First-principles data

At the r2SCAN+rVV10 level, an unsupported (100) nanosheet comprising 6 cationic layers of orthorhombic Pca21-Hf0.5Zr0.5O2 (polar axis c, Hf and Zr in alternating planes, 1×2 cell, bare, doped with 1 Mg for Hf and 1 O vacancy per 51 Å² cell, dopants in the outermost cation layer at the face with the lower vacuum level before doping) (remark: not checked against measurements) shows a mean change on doping in the bond vectors of cation layer 1 (counted from the face with the higher vacuum level before doping) of 0.00 Å, a mean change on doping in the bond vectors of cation layer 2 (counted from the face with the higher vacuum level before doping) of 0.01 Å, a mean change on doping in the bond vectors of cation layer 3 (counted from the face with the higher vacuum level before doping) of 0.01 Å, a mean change on doping in the bond vectors of cation layer 4 (counted from the face with the higher vacuum level before doping) of 0.03 Å, a mean change on doping in the bond vectors of cation layer 5 (counted from the face with the higher vacuum level before doping) of 0.13 Å and a mean change on doping in the bond vectors of cation layer 6 (counted from the face with the higher vacuum level before doping) of 0.56 Å.
At the r2SCAN+rVV10 level, an unsupported (100) nanosheet comprising 6 cationic layers of orthorhombic Pca21-Hf0.5Zr0.5O2 (polar axis c, Hf and Zr in alternate planes, 1×2 cell, bare, doped with 1 La for Hf and 1 interstitial H per 51 Å² cell, dopants in the outermost cation layer at the face with the lower vacuum level before doping) (remark: not checked against measurements; the doped film is only metastable) shows a mean change on doping in the bond vectors of cation layer 1 (counted from the face with the higher vacuum level before doping) of 0.00 Å, a mean change on doping in the bond vectors of cation layer 2 (counted from the face with the higher vacuum level before doping) of 0.01 Å, a mean change on doping in the bond vectors of cation layer 3 (counted from the face with the higher vacuum level before doping) of 0.01 Å, a mean change on doping in the bond vectors of cation layer 4 (counted from the face with the higher vacuum level before doping) of 0.03 Å, a mean change on doping in the bond vectors of cation layer 5 (counted from the face with the higher vacuum level before doping) of 0.11 Å and a mean change on doping in the bond vectors of cation layer 6 (counted from the face with the higher vacuum level before doping) of 0.35 Å.
According to r2SCAN+rVV10, a free-standing (111) film of 6 cation layers cut from polar orthorhombic (Pca21) Hf0.5Zr0.5O2 (polar axis c, Hf and Zr in alternate planes, with 1 × (OH⁻ added on the positive face and H⁺ added on the negative face), doped with 2 Y for Hf and 1 O vacancy per 45 Å² cell, dopants in the middle layers) (remark: not checked against measurements; the doped film is only metastable) has a mean change on doping in the bond vectors of cation layer 1 (counted from the polarization's positive face) of 0.03 Å, a mean change on doping in the bond vectors of cation layer 2 (counted from the polarization's positive face) of 0.14 Å, a mean change on doping in the bond vectors of cation layer 3 (counted from the polarization's positive face) of 0.61 Å, a mean change on doping in the bond vectors of cation layer 4 (counted from the polarization's positive face) of 0.33 Å, a mean change on doping in the bond vectors of cation layer 5 (counted from the polarization's positive face) of 0.06 Å and a mean change on doping in the bond vectors of cation layer 6 (counted from the polarization's positive face) of 0.02 Å.
According to r2SCAN+rVV10, a free-standing (111) film of 6 cation layers cut from polar orthorhombic (Pca21) ZrO2 (polar axis c, with 1 × (OH⁻ added on the positive face and H⁺ added on the negative face), doped with 1 Ge for Zr per 46 Å² cell, dopants in the outermost cation layer at the polarization's positive face) (remark: not checked against measurements) has a mean change on doping in the bond vectors of cation layer 1 (counted from the polarization's positive face) of 0.38 Å, a mean change on doping in the bond vectors of cation layer 2 (counted from the polarization's positive face) of 0.13 Å, a mean change on doping in the bond vectors of cation layer 3 (counted from the polarization's positive face) of 0.05 Å, a mean change on doping in the bond vectors of cation layer 4 (counted from the polarization's positive face) of 0.01 Å, a mean change on doping in the bond vectors of cation layer 5 (counted from the polarization's positive face) of 0.00 Å and a mean change on doping in the bond vectors of cation layer 6 (counted from the polarization's positive face) of 0.00 Å.
According to r2SCAN+rVV10, an unsupported (100) nanosheet comprising 6 cationic layers of orthorhombic Pca21-HfO2 (spontaneous polarization along c, 1×2 cell, bare surfaces, co-doped with 1 La (on Hf) and 1 H (interstitial) per 51 Å², dopants in the outermost cation plane) (remark: not checked against measurements; the doped film is only metastable) has a mean change on doping in the bond vectors of cation layer 1 (counted from the face near the dopants) of 0.35 Å, a mean change on doping in the bond vectors of cation layer 2 (counted from the face near the dopants) of 0.11 Å, a mean change on doping in the bond vectors of cation layer 3 (counted from the face near the dopants) of 0.03 Å, a mean change on doping in the bond vectors of cation layer 4 (counted from the face near the dopants) of 0.01 Å, a mean change on doping in the bond vectors of cation layer 5 (counted from the face near the dopants) of 0.01 Å and a mean change on doping in the bond vectors of cation layer 6 (counted from the face near the dopants) of 0.00 Å.
At the r2SCAN+rVV10 level, an unsupported (100) nanosheet comprising 6 cationic layers of orthorhombic Pca21-ZrO2 (c-axis polarization, clean 1×2 cell, 2 substitutional Ga on Zr and 1 O vacancy per 51 Å² cell, dopants at mid-thickness) (remark: not checked against measurements; the doped film is only metastable) shows a mean change on doping in the bond vectors of cation layer 1 (counted from the surface, mean of both faces) of 0.16 Å, a mean change on doping in the bond vectors of cation layer 2 (counted from the surface, mean of both faces) of 0.32 Å and a mean change on doping in the bond vectors of cation layer 3 (counted from the surface, mean of both faces) of 0.50 Å.
At the r2SCAN+rVV10 level, a t-Hf0.5Zr0.5O2 (101) slab in vacuum (P42/nmc, 6 cation layers) (indices relative to a 3.6 × 3.6 × 5.2 Å cell, Hf and Zr ordered in alternate planes, without passivation, 2 Nd_Hf and 1 O vacancy per 45 Å² cell, dopants in the slab's central layers) (remark: not checked against measurements; includes the doped film's leaving its phase) shows a mean change on doping in the bond vectors of cation layer 1 (counted from the surface, mean of both faces) of 0.52 Å, a mean change on doping in the bond vectors of cation layer 2 (counted from the surface, mean of both faces) of 0.52 Å and a mean change on doping in the bond vectors of cation layer 3 (counted from the surface, mean of both faces) of 0.51 Å.
According to r2SCAN+rVV10, an unsupported (010) nanosheet comprising 6 cationic layers of orthorhombic Pca21-Hf0.5Zr0.5O2 (polar axis c, Hf and Zr in alternate planes, 2×1 cell, bare, doped with 1 Ge for Hf per 53 Å² cell, dopants in the outermost cation layer) (remark: not checked against measurements) has a mean change on doping in the bond vectors of cation layer 1 (counted from the face near the dopants) of 0.16 Å, a mean change on doping in the bond vectors of cation layer 2 (counted from the face near the dopants) of 0.13 Å, a mean change on doping in the bond vectors of cation layer 3 (counted from the face near the dopants) of 0.03 Å, a mean change on doping in the bond vectors of cation layer 4 (counted from the face near the dopants) of 0.01 Å, a mean change on doping in the bond vectors of cation layer 5 (counted from the face near the dopants) of 0.00 Å and a mean change on doping in the bond vectors of cation layer 6 (counted from the face near the dopants) of 0.00 Å.
According to r2SCAN+rVV10, an unsupported (111) nanosheet comprising 6 cationic layers of orthorhombic Pca21-ZrO2 (polar axis c, 1 × (OH⁻ on +P face, H⁺ on −P face) per 46 Å² cell, 2 Gd on Zr sites and 1 O vacancy per cell, dopants in the outermost cation plane on the negative side) (remark: not checked against measurements; includes a lasting rearrangement of the host) has a mean change on doping in the bond vectors of cation layer 1 (counted from the polarization's positive face) of 0.00 Å, a mean change on doping in the bond vectors of cation layer 2 (counted from the polarization's positive face) of 0.00 Å, a mean change on doping in the bond vectors of cation layer 3 (counted from the polarization's positive face) of 0.01 Å, a mean change on doping in the bond vectors of cation layer 4 (counted from the polarization's positive face) of 0.02 Å, a mean change on doping in the bond vectors of cation layer 5 (counted from the polarization's positive face) of 0.11 Å and a mean change on doping in the bond vectors of cation layer 6 (counted from the polarization's positive face) of 0.64 Å.
According to r2SCAN+rVV10, an unsupported 6-cation-layer slab model of the rutile (P42/mnm) TiO2 (110) surface (2×1 cell, bare, 1 Al_Ti + 1 H_i per 38 Å² cell, dopants in the second cation layer) (remark: not checked against measurements) has a mean change on doping in the bond vectors of cation layer 1 (counted from the face near the dopants) of 0.04 Å, a mean change on doping in the bond vectors of cation layer 2 (counted from the face near the dopants) of 0.15 Å, a mean change on doping in the bond vectors of cation layer 3 (counted from the face near the dopants) of 0.08 Å, a mean change on doping in the bond vectors of cation layer 4 (counted from the face near the dopants) of 0.03 Å, a mean change on doping in the bond vectors of cation layer 5 (counted from the face near the dopants) of 0.01 Å and a mean change on doping in the bond vectors of cation layer 6 (counted from the face near the dopants) of 0.01 Å.
According to r2SCAN+rVV10, an unsupported 6-cation-layer slab model of the rutile (P42/mnm) TiO2 (110) surface (2×1, bare, 1 Hf for Ti per cell (38 Å²), dopants in the middle layers of the film) (remark: not checked against measurements) has a mean change on doping in the bond vectors of cation layer 1 (counted from the surface, mean of both faces) of 0.01 Å, a mean change on doping in the bond vectors of cation layer 2 (counted from the surface, mean of both faces) of 0.01 Å and a mean change on doping in the bond vectors of cation layer 3 (counted from the surface, mean of both faces) of 0.05 Å.
At the r2SCAN+rVV10 level, an unsupported 6-cation-layer slab model of the rutile (P42/mnm) TiO2 (110) surface (2x1 cell, bare film, Ca-doped at 1 Ti sites with 1 O vacancy, cell area 38 Å², dopants in the 2nd cation layer) (remark: not checked against measurements; includes a move of the O vacancy to the surface) shows a mean change on doping in the bond vectors of cation layer 1 (counted from the face near the dopants) of 1.02 Å, a mean change on doping in the bond vectors of cation layer 2 (counted from the face near the dopants) of 0.42 Å, a mean change on doping in the bond vectors of cation layer 3 (counted from the face near the dopants) of 0.07 Å, a mean change on doping in the bond vectors of cation layer 4 (counted from the face near the dopants) of 0.03 Å, a mean change on doping in the bond vectors of cation layer 5 (counted from the face near the dopants) of 0.01 Å and a mean change on doping in the bond vectors of cation layer 6 (counted from the face near the dopants) of 0.01 Å.
At the r2SCAN+rVV10 level, an unsupported 6-cation-layer slab model of the rutile (P42/mnm) GeO2 (110) surface ((2×1) slab cell, clean, 2 La-for-Ge substitution and 1 V_O per 36 Å² surface unit cell, dopants at the slab centre) (remark: not checked against measurements) shows a mean change on doping in the bond vectors of cation layer 1 (counted from the surface, mean of both faces) of 0.02 Å, a mean change on doping in the bond vectors of cation layer 2 (counted from the surface, mean of both faces) of 0.12 Å and a mean change on doping in the bond vectors of cation layer 3 (counted from the surface, mean of both faces) of 0.65 Å.